formula  space group  functional  result
La2B8O15  P2/c  r²SCAN  centroid of the La-projected phonon DOS 129 1/cm; centroid of the B-projected phonon DOS 845 1/cm; centroid of the O-projected phonon DOS 586 1/cm
Gd3BiO7  Cmcm  r²SCAN  centroid of the Gd-projected phonon DOS 128 1/cm; centroid of the Bi-projected phonon DOS 167 1/cm; centroid of the O-projected phonon DOS 389 1/cm
Sc3MgC  Pm-3m  r²SCAN  centroid of the Sc-projected phonon DOS 197 1/cm; centroid of the Mg-projected phonon DOS 212 1/cm; centroid of the C-projected phonon DOS 419 1/cm
double perovskite Ba2YSbO6  Fm-3m  r²SCAN  centroid of the Ba-projected phonon DOS 96 1/cm; centroid of the Y-projected phonon DOS 212 1/cm; centroid of the Sb-projected phonon DOS 250 1/cm; centroid of the O-projected phonon DOS 383 1/cm
CaP4O11  P2_1/c  r²SCAN  centroid of the Ca-projected phonon DOS 228 1/cm; centroid of the P-projected phonon DOS 636 1/cm; centroid of the O-projected phonon DOS 528 1/cm
Ba3Mn2S7  I4/mmm  r²SCAN  centroid of the Ba-projected phonon DOS 79 1/cm; centroid of the Mn-projected phonon DOS 164 1/cm; centroid of the S-projected phonon DOS 173 1/cm
NaCoF3  Pnma  r²SCAN+U  centroid of the Na-projected phonon DOS 183 1/cm; centroid of the Co-projected phonon DOS 225 1/cm; centroid of the F-projected phonon DOS 270 1/cm
ZrGe2O6  P-31m  r²SCAN  centroid of the Zr-projected phonon DOS 207 1/cm; centroid of the Ge-projected phonon DOS 290 1/cm; centroid of the O-projected phonon DOS 492 1/cm
tetradymite-type Bi2TeSe2  -  r²SCAN+rVV10  centroid of the Bi-projected phonon DOS 70 1/cm; centroid of the Te-projected phonon DOS 93 1/cm; centroid of the Se-projected phonon DOS 118 1/cm
Li5NBr2  Immm  r²SCAN  centroid of the Li-projected phonon DOS 345 1/cm; centroid of the N-projected phonon DOS 434 1/cm; centroid of the Br-projected phonon DOS 86 1/cm
BaCu2O3  Cmmm  r²SCAN  centroid of the Ba-projected phonon DOS 105 1/cm; centroid of the Cu-projected phonon DOS 216 1/cm; centroid of the O-projected phonon DOS 364 1/cm
K2SiS3 (potassium metathiosilicate)  C2/m  r²SCAN+rVV10  centroid of the K-projected phonon DOS 107 1/cm; centroid of the Si-projected phonon DOS 390 1/cm; centroid of the S-projected phonon DOS 224 1/cm
PrCuAl3  I4mm  r²SCAN  centroid of the Pr-projected phonon DOS 113 1/cm; centroid of the Cu-projected phonon DOS 161 1/cm; centroid of the Al-projected phonon DOS 254 1/cm
CoPtF6  P-31c  r²SCAN+U  centroid of the Co-projected phonon DOS 212 1/cm; centroid of the Pt-projected phonon DOS 196 1/cm; centroid of the F-projected phonon DOS 339 1/cm
Ta3SiC  Cmcm  r²SCAN  centroid of the Ta-projected phonon DOS 147 1/cm; centroid of the Si-projected phonon DOS 370 1/cm; centroid of the C-projected phonon DOS 613 1/cm
Ca3BN3  P4/mmm  r²SCAN  centroid of the Ca-projected phonon DOS 218 1/cm; centroid of the B-projected phonon DOS 765 1/cm; centroid of the N-projected phonon DOS 460 1/cm
Ag2ZnSiTe4  I-42m  r²SCAN+rVV10  centroid of the Ag-projected phonon DOS 84 1/cm; centroid of the Zn-projected phonon DOS 125 1/cm; centroid of the Si-projected phonon DOS 306 1/cm; centroid of the Te-projected phonon DOS 111 1/cm
AgV(SO4)2  C2/m  r²SCAN+U  centroid of the Ag-projected phonon DOS 68 1/cm; centroid of the V-projected phonon DOS 294 1/cm; centroid of the S-projected phonon DOS 677 1/cm; centroid of the O-projected phonon DOS 508 1/cm
Hg2ZnSe3  Cc  r²SCAN+rVV10  mean phonon frequency 119 1/cm; Θ_D from the first moment of the phonon DOS 228 K; largest phonon DOS gap 8 1/cm; E_ZPE 22.1 meV/atom; constant-volume specific heat capacity at 298 K 0.205 kJ/(kg K)
EuIr2P2  P3221  r²SCAN  centroid of the Eu-projected phonon DOS 95 1/cm; centroid of the Ir-projected phonon DOS 133 1/cm; centroid of the P-projected phonon DOS 358 1/cm
Ba3MgSi2O8  P-3  r²SCAN  centroid of the Ba-projected phonon DOS 107 1/cm; centroid of the Mg-projected phonon DOS 292 1/cm; centroid of the Si-projected phonon DOS 586 1/cm; centroid of the O-projected phonon DOS 435 1/cm
Rb5TlCl6  C2/m  r²SCAN+rVV10  centroid of the Rb-projected phonon DOS 76 1/cm; centroid of the Tl-projected phonon DOS 42 1/cm; centroid of the Cl-projected phonon DOS 117 1/cm
Co5GaAl4  P4/mmm  r²SCAN  centroid of the Co-projected phonon DOS 226 1/cm; centroid of the Ga-projected phonon DOS 199 1/cm; centroid of the Al-projected phonon DOS 331 1/cm
RbLiO  Pnma  r²SCAN  centroid of the Rb-projected phonon DOS 81 1/cm; centroid of the Li-projected phonon DOS 469 1/cm; centroid of the O-projected phonon DOS 290 1/cm
CrPS4 (chromium phosphorus tetrasulfide)  P-1  r²SCAN+rVV10  centroid of the Cr-projected phonon DOS 225 1/cm; centroid of the P-projected phonon DOS 406 1/cm; centroid of the S-projected phonon DOS 259 1/cm
Gd3BiO3  C2/m  r²SCAN  mean phonon frequency 218 1/cm; Θ_D from the first moment of the phonon DOS 417 K; largest phonon DOS gap 12 1/cm; E_ZPE 40.5 meV/atom; constant-volume specific heat capacity at 298 K 0.213 kJ/(kg K)
Cu2As2Se5  C2/m  r²SCAN+rVV10  centroid of the Cu-projected phonon DOS 135 1/cm; centroid of the As-projected phonon DOS 156 1/cm; centroid of the Se-projected phonon DOS 130 1/cm
RbO2H2F  P-42_1m  r²SCAN  centroid of the Rb-projected phonon DOS 78 1/cm; centroid of the O-projected phonon DOS 402 1/cm; centroid of the H-projected phonon DOS 1741 1/cm; centroid of the F-projected phonon DOS 198 1/cm
Cu2Mg7O9  P-1  r²SCAN  centroid of the Cu-projected phonon DOS 204 1/cm; centroid of the Mg-projected phonon DOS 343 1/cm; centroid of the O-projected phonon DOS 431 1/cm
SrSi2O5  Cmce  r²SCAN  centroid of the Sr-projected phonon DOS 140 1/cm; centroid of the Si-projected phonon DOS 540 1/cm; centroid of the O-projected phonon DOS 533 1/cm
BaZn(BO3)F  P-6  r²SCAN  centroid of the Ba-projected phonon DOS 97 1/cm; centroid of the Zn-projected phonon DOS 191 1/cm; centroid of the B-projected phonon DOS 903 1/cm; centroid of the O-projected phonon DOS 483 1/cm; centroid of the F-projected phonon DOS 207 1/cm
Ag2CrO4  Fd-3m  r²SCAN  centroid of the Ag-projected phonon DOS 83 1/cm; centroid of the Cr-projected phonon DOS 425 1/cm; centroid of the O-projected phonon DOS 394 1/cm